DFT results

HISS run on SiO₂/Si(111) interface, Si dangling bond (backed by three Si, a centre of the Pb family) near the interface, 1.1 Å into the Si from interface 1 (remark: one site in one model; shallow levels aren't counted) finished: most stable defect charge state with the Fermi energy at the top of the silicon valence band = 1 e, charge state of lowest formation energy at the Si conduction band minimum = -1 e
HISS run on O vacancy near the interface of a HfO₂ and SiO₂ bilayer on Si(110), HfO₂ outermost, 1.0 Å into the amorphous SiO2 from interface 2, the first interface of SiO2 with HfO2, at a site bonded to 2 Hf + 1 Si (remark: one site in one model; shallow levels aren't counted; includes a wider rearrangement of the stack) finished: most stable defect charge state with the Fermi energy at the top of the silicon valence band = 2 e, charge state of lowest formation energy at the Si conduction band minimum = 0.00 e